DFT-HSE06 gives a defect pair of a strontium dopant on a zirconium site and a fluorine dopant on an oxygen site in monoclinic ZrO2 (charge 0, spin 1/2, on the O site with 3 Zr at a mean 2.09 Å, about C1 symmetry, nucleus: Zr with 7 O at 1.99 to 2.37 Å, 2.12 Å from the atom with the most spin) (remark: this charge is never the stable one; the isotropic part is numerically unsure by about 3 MHz; the isotropic part lacks core polarization) an isotropic hyperfine parameter a for zirconium-91 of 14.3 MHz.